DFT results

| Crystal | Symmetry | Case | Method | Remark | Energy of adsorption of hydrogen from D4-corrected HSE06 [eV] |
|---|---|---|---|---|---|
| zirconium sulfide (Zr5S2) | C2/c | (20-1) surface plane | the study of adsorption in HSE06+D4 (starting from r²SCAN's structures) | - | -1.27 |
| CdAlSbTe | R3m | (11-20) surface plane | the study of adsorption in HSE06+D4 (starting from r²SCAN+rVV10's structures) | - | 0.36 |
| magnesium zinc oxide (Mg2ZnO3) | Immm | (130) surface plane | the study of adsorption in HSE06+D4 (starting from r²SCAN's structures) | - | 1.365 |
| rock-salt SrTe | Fm-3m | (100) surface plane | the study of adsorption in HSE06+D4 (starting from r²SCAN's structures) | - | 1.72 |
| Cs2PtC2 | P-3m1 | (10-10) surface | the study of adsorption in HSE06+D4 (starting from r²SCAN's structures) | - | 0.44 |
| scandium titanium nitride (ScTi5N6) | C2/m | (10-1) surface plane | the study of adsorption in HSE06+D4 (starting from r²SCAN's structures) | - | 0.16 |
| gallium aluminum antimonide (GaAl4Sb5) | Imm2 | (100) surface plane | the study of adsorption in HSE06+D4 (starting from r²SCAN+rVV10's structures) | - | 0.47 |
| rhodium indium tin selenide (Rh3InSnSe2) | R-3m | (0001) surface plane, slab: large | the study of adsorption in HSE06+D4 (starting from r²SCAN+rVV10's structures) | at this coverage | -0.72 |